Computed values

Hf2ZnC in P63/mmc, (10-10) surface, 14.0 Å film by hybrid DFT (HSE06) → calculated E<sub>gap</sub> 0.00 eV
Ru1 V2, slab model of the (0001) surface, slab thickness ca. 13 Å, Miller indices {111} in the underlying cubic lattice, Cr substitution at the outermost V positions by DFT (PBEsol) → work function Φ 4.51 eV